Computed values

## amorphous SiOₓ with x = 1.75 (modelled as Si40O70), one triplet O2 molecule
rev-vdW-DF2 on r²SCAN+rVV10 geometries results
remark: not checked against measurements; the glass is a bond-switching model; the search can miss sites where the gas takes an electron or reacts
barrier to permeation (highest point of the easiest path through the glass, relative to the free gas, median over 5 cells): 0.83 eV
barrier to diffusion (highest point of the easiest path through the glass, relative to the lowest site, median over 5 cells): 1.12 eV

## amorphous Ta2O5 surface bearing 4.7 OH per square nanometer, etch step *Ta + *OH + HF(g) + NH3(g) → *Ta-F + H2O(g) + NH3(g) (HF turning OH into H2O, with NH3 as the proton's relay), at a site with one Ta that starts bonded to O at 1.88, O at 1.89, O at 1.90, O at 1.91 and O at 2.05 Å, 1.27 nm² cell
HSE06-D3(BJ)//r²SCAN+rVV10 results
remark: one patch of a glass that a learned potential made; the saddle covers only a later part of the step; the surface is metastable, as it has a lower form
computed gap of the thin slab with its surface states (at the transition state): 4.80 eV

## 3C-SiC (F-43m) with Ti on 3.12% of the Si sites (1.5×10²¹ cm⁻³), periodic array of neutral dopants, at the undoped r2SCAN lattice, no spin-orbit coupling
r²SCAN results
remark: not checked against measurements
mean energy of the Ti d level in the conduction band (above the valence band edge): 3.22 eV
bottom of the Ti d level in the conduction band (above the valence band edge): 2.59 eV
top of the Ti d level in the conduction band (above the valence band edge): 4.27 eV
filling of the Ti d level in the conduction band: 0.0 %
share on Ti of the Ti d level in the conduction band: 58 %

## clean Mo(110) surface, surface Mo atom (bonded to 10 Mo, and to W and Cl of the adsorbate; level with the adsorbate-free surface's top heavy atom) beside reacted WCl6 (split into Cl2W (on Mo) and 4 × Cl (on Mo)), adsorbate coverage of 0.89 per nm²
r²SCAN on r²SCAN+rVV10 geometries results
remark: other products may be lower
Bader charge of Mo (ground state): 0.11 e
Bader charge of Mo (with the core hole, counting its charge): -0.35 e

## gaseous SeH(vinyl), name: hydrido(vinyl)selenium
binary-encounter-Bethe (BEB) theory on G0W0 levels//ωB97X-D3(BJ) results
remark: not checked against measurements
total electron-impact ionization cross section at 10 eV: 0.322 Å²
total electron-impact ionization cross section at 12 eV: 0.857 Å²
total electron-impact ionization cross section at 15 eV: 2.21 Å²
total electron-impact ionization cross section at 20 eV: 4.53 Å²
total electron-impact ionization cross section at 30 eV: 7.63 Å²
total electron-impact ionization cross section at 50 eV: 9.81 Å²

## the gas-phase dissociative ionization e⁻ + W(NtBu)(NMe2) → W(NtBu) + NMe2⁺ (rearranged) + 2 e⁻
PBE0-D3(BJ)//ωB97X-D3(BJ) results
remark: not checked against measurements; a ground state's spin is unsure
thermochemical threshold energy at 0 K: 9.45 eV

## wurtzite AlN in P63mc, C on N's site next to Ga on Al's site, charge +1, spin 1, about C1 symmetry, nucleus: N with 4 Al at 1.86 to 1.91 Å, 3.07 Å from the atom with the most spin
r²SCAN on HSE06 geometries results
quadrupole coupling eQVzz/h of ¹⁴N: 0.43 MHz
net spin on the atom (in its Voronoi cell): 0.068 electrons

## alpha-alumina in R-3c, Y_Al–O_i complex, charge +2, spin 1, about C1 symmetry, nucleus: Y with 8 O at 2.07 to 2.96 Å, part of the defect, 4.21 Å from the atom with the most spin
PBEsol on HSE06 geometries results
net spin on the atom (in its Voronoi cell): 0.008 electrons

## β-Si3N4 in P63/m, O on N's site next to a vacancy of N, on the N site with 3 Si neighbours at a mean 1.73 Å and the N site with 3 Si neighbours at a mean 1.74 Å, net spin 1 μB at charge +1 and 0 μB at charge 0
DD-r²SCAN results
remark: one charge is never the lowest (negative U); such values missed their lab check
relaxation energy (charge +1, from the geometry of charge 0): 1.06 eV
Huang Rhys factor (charge +1, from the geometry of charge 0): 19
effective phonon energy (charge +1, along the +1/0 configuration coordinate): 48 meV
relaxation energy (charge 0, from the geometry of charge +1): 1.17 eV
Huang Rhys factor (charge 0, from the geometry of charge +1): 19
effective phonon energy (charge 0, along the +1/0 configuration coordinate): 54 meV

## Li-for-Ta substitution in amorphous Ta39Al14N47, averaged over sites
RPBE on r²SCAN geometries results
remark: not checked against measurements; a learned potential made the glass
substitution energy (against bulk Li and bulk Ta): 0.14 eV

## vacancy-compensated Lu-doped Pca2₁ Hf0.5Zr0.5O2, Lu on 6.25% of cation sites and vacancies on 1.56% of O sites, Hf15Zr15Lu2O63 SQS supercell, one configuration, matched to the polar phase's (111) plane at +2% biaxial strain, own lowest-energy orientation
GGA-PBEsol results
remark: not checked against measurements
computed band gap (counting any defect levels): 3.45 eV

## amorphous In-Zn mixed oxide with a molar In-to-Zn ratio of 5:1, O atom (bonded to 4 In at 2.07 to 2.31 Å), defect-free, melt-quenched sample 6
LAK on r²SCAN geometries results
remark: such values missed their lab check; a learned potential made the glass
quadrupole coupling C_Q of ¹⁷O: -1.98 MHz

## BeSe (beryllium selenide) in F-43m, sheared along [11-2] on (111), cell otherwise free to relax
r²SCAN results
true shear stress (at 42% shear strain): 9.56 GPa
true shear stress (at 43.8% shear strain): 9.63 GPa
true shear stress (at 44.6% shear strain): 9.56 GPa

## initial complex formed between Ru(NH2)2F3 and NH3 in the gas phase before protolytic cleavage to Ru(NH2)3F2 and HF, spin doublet
ωB97X-D3(BJ) results
Ru-F distance (bond that the reaction breaks): 1.89 Å
Ru-F Mayer bond order (bond that the reaction breaks): 0.70
H-N distance (bond that the reaction breaks): 1.02 Å
H-N Mayer bond order (bond that the reaction breaks): 0.96
Ru-N distance (bond that the reaction forms): 2.21 Å
Ru-N Mayer bond order (bond that the reaction forms): 0.44

## SiO2(101) surface (α-cristobalite) bearing 4.9 OH/nm² as single silanols, reaction O-WCl4* + H2S → O-WCl3(SH)* + HCl (co-reactant's ligand exchange; following O-H* + WCl5 → O-WCl4* + HCl; the grafted W is bonded to one O and one OH of the surface), slab model with a 1.63 nm² lateral cell
RPBE//r²SCAN+rVV10 results
remark: r2SCAN+rVV10 missed its lab check on barriers; the saddle may be that of another motion
activation barrier (from the adsorbed state): 0.70 eV
transition-state energy (relative to the separated reactants): 0.17 eV
reverse barrier (from the adsorbed products): 0.04 eV
overall barrier (largest rise from any state to a later one, desorption included): 0.70 eV

## single tungsten adatom on Ta(110) whose surface layer is a quarter Pd
transition-state theory on PBEsol with r²SCAN+rVV10's prefactor results
remark: not checked against measurements; the added element's arrangement is assumed; the prefactor is assumed, and may be tenfold off
rate per path of exchange with a surface atom (25 °C): 6.3e-05 s⁻¹
rate per path of exchange with a surface atom (100 °C): 0.15 s⁻¹
rate per path of exchange with a surface atom (250 °C): 1000 s⁻¹
rate per path of exchange with a surface atom (400 °C): 140000 s⁻¹